We ran AM05 on V<sub>4</sub>CN<sub>3</sub> (Pm-3m) and found that its DOS within ~0.2 eV of E<sub>F</sub> is 0.780 states/eV per atom.
We ran revPBE on SnGeSi (P3m1) (ε_[0001] = -1.2%, uniaxial) and found that its DOS within ~0.2 eV of E<sub>F</sub> is 0.032 states/eV per atom.
When WCr<sub>2</sub>N<sub>3</sub> (P-6m2) is calculated with GGA-PBE, the DOS within ~0.2 eV of E<sub>F</sub> is 0.706 states/eV per atom.
We ran rev-vdW-DF2 on MoRu3 (P-6m2) (+3% uniaxial strain along [11-20]) and found that its DOS within ~0.2 eV of E<sub>F</sub> is 0.961 states/eV per atom and its average Fermi velocity is 4.674 10⁵ m/s.